formula  symmetry  case  functional  result
In2TeS2(101) surface  I4_1md, no. 109  outermost layer half a plane of Te, subsurface S and, on the other side, outermost layer half a plane of Te, subsurface In  r2SCAN+rVV10  mean surface energy 0.62 J/m²; mean tensile surface stress averaged over directions -0.1 N/m
Al3Rh4Ni(001) surface  P4/mmm, no. 123  outermost layer 2 Rh, subsurface 2 Al and, on the other side, outermost layer NiAl, subsurface 2 Rh  DFT (r2SCAN)  mean surface energy 2.57 J/m²; mean tensile surface stress averaged over directions 2.5 N/m
Sr2BiGaO6  I4/m  (001) surface, ending in Sr2O2 over BiGaO4 and, on the other side, ending in BiGaO4 over Sr2O2  DFT (r2SCAN)  mean surface energy 1.15 J/m²; filled surface states above valence top 0.18 eV; empty surface states below conduction bottom 0.25 eV; mean tensile surface stress averaged over directions 1.6 N/m
Al2Co2Si(10-10) surface  P-3m1, no. 164  outermost layer Si, subsurface CoAl and, on the other side, outermost layer CoAl, subsurface CoAl  DFT (r2SCAN)  mean surface energy 2.16 J/m²; mean tensile surface stress averaged over directions 1.0 N/m
Sn3IrBa(101) surface  I4mm, no. 107  outermost layer Ba, subsurface Sn and Ir and, on the other side, outermost layer Sn, subsurface Sn and Ir  DFT (r2SCAN)  mean surface energy 0.84 J/m²; mean tensile surface stress averaged over directions 1.1 N/m
Ru2SmGe2(001) surface  I4/mmm, no. 139  outermost layer Sm, subsurface Ge and, on the other side, outermost layer Ge, subsurface 2 Ru  DFT (r2SCAN)  mean surface energy 1.36 J/m²; mean tensile surface stress averaged over directions 0.2 N/m
Zr5ScN4(001) surface  C2/m, no. 12  outermost layer Zr, subsurface N and Zr and, on the other side, outermost layer Zr, subsurface Zr and N  DFT (r2SCAN)  mean surface energy 2.17 J/m²; mean tensile surface stress averaged over directions 1.4 N/m
Al10V(110) surface  Fd-3m, no. 227  outermost layer 5 Al, subsurface 2 Al and, on the other side, outermost layer VAl5, subsurface 5 Al  DFT (r2SCAN)  mean surface energy 1.30 J/m²; mean tensile surface stress averaged over directions 1.3 N/m
Sn5Li2(210) surface  P4/mbm, no. 127  outermost layer Li, subsurface LiSn and, on the other side, outermost layer 2 Sn, subsurface Sn  DFT (r2SCAN)  mean surface energy 0.47 J/m²; mean tensile surface stress averaged over directions 0.7 N/m
Ba2AgAu3Zn4  P-4m2  (001) surface, ending in Zn over AgAu and, on the other side, ending in Ba over Au  DFT (r2SCAN)  mean surface energy 0.79 J/m²; mean tensile surface stress averaged over directions 0.4 N/m
VFe  Pm-3m  (111) surface, ending in Fe over V and, on the other side, ending in V over Fe  DFT (r2SCAN)  mean surface energy 2.65 J/m²; mean tensile surface stress averaged over directions 1.0 N/m
CdHgTe2(100) surface  P-4m2, no. 115  outermost layer HgTe, subsurface CdTe and, on the other side, outermost layer CdTe, subsurface HgTe  r2SCAN+rVV10  mean surface energy 0.31 J/m²; mean tensile surface stress averaged over directions 0.3 N/m
HgAg2SiSe2S2(001) surface  C2, no. 5  outermost layer half a plane of Hg, subsurface Se  DFT (r2SCAN)  mean surface energy 0.28 J/m²; mean tensile surface stress averaged over directions 0.1 N/m
CdCuAgGeSe4(001) surface  I-4, no. 82  outermost layer half a plane of AgCu, subsurface 2 Se  r2SCAN+rVV10  mean surface energy 0.55 J/m²; mean tensile surface stress averaged over directions 0.3 N/m
NiMoWB2(112) surface  Imm2, no. 44  outermost layer B, subsurface Mo and, on the other side, outermost layer B, subsurface W  DFT (r2SCAN)  mean surface energy 3.14 J/m²; mean tensile surface stress averaged over directions 4.4 N/m
PtNi3(100) surface  P4/mmm, no. 123  outermost layer NiPt, subsurface 2 Ni and, on the other side, outermost layer 2 Ni, subsurface NiPt  DFT (r2SCAN)  mean surface energy 2.19 J/m²; mean tensile surface stress averaged over directions 1.1 N/m
Ir8Ca4As7(10-1) surface  P2_1/m, no. 11  outermost layer half a plane of As, subsurface As, Ir, Ca, Ir, Ir, 2 As, Ir, Ir, Ca, Ir, As, 2 As and Ca and, on the other side, outermost layer half a plane of As, subsurface CaIr  DFT (r2SCAN)  mean surface energy 1.05 J/m²; mean tensile surface stress averaged over directions 0.2 N/m
IrRh3La2(01-12) surface  R-3m, no. 166  outermost layer La, subsurface 2 Rh and, on the other side, outermost layer RhIr, subsurface La  DFT (r2SCAN)  mean surface energy 1.74 J/m²; mean tensile surface stress averaged over directions 1.8 N/m
Sn6NiDy2(110) surface  Cmmm, no. 65  outermost layer Sn, subsurface Ni and, on the other side, outermost layer Sn, subsurface Dy  DFT (r2SCAN)  mean surface energy 0.88 J/m²; mean tensile surface stress averaged over directions 1.3 N/m
ZnWN2  P63mc  (10-11) surface, ending in W over N and, on the other side, ending in W over Zn  DFT (r2SCAN)  mean surface energy 2.46 J/m²; mean tensile surface stress averaged over directions 3.0 N/m
NiCuS2(001) surface  Cmc2_1, no. 36  outermost layer half a plane of S, subsurface Ni and, on the other side, outermost layer half a plane of S, subsurface S and Cu  DFT (r2SCAN)  mean surface energy 0.69 J/m²; mean tensile surface stress averaged over directions 0.6 N/m
Ga2Nb3(110) surface  P4/mbm, no. 127  outermost layer Nb2Ga2, subsurface Ga and, on the other side, outermost layer Ga, subsurface Nb  DFT (r2SCAN)  mean surface energy 2.59 J/m²; mean tensile surface stress averaged over directions 1.5 N/m
AlPdNi4P(100) surface  P4/mmm, no. 123  outermost layer Ni2Al, subsurface Ni2PdP and, on the other side, outermost layer Ni2PdP, subsurface Ni2Al  DFT (r2SCAN)  mean surface energy 2.15 J/m²; mean tensile surface stress averaged over directions 1.7 N/m
Co3ScC(111) surface  Pm-3m, no. 221  outermost layer ScCo3, subsurface C and, on the other side, outermost layer C, subsurface ScCo3  DFT (r2SCAN)  mean surface energy 2.41 J/m²; mean tensile surface stress averaged over directions 1.9 N/m